When ordered In₀.₅Al₀.₅P₀.₅As₀.₅ [P3m1] (+1% (0001) biaxial strain) is calculated with DFT-LDA, the min. optical phonon freq. at Γ (imag. as negative) is 59.55 1/cm.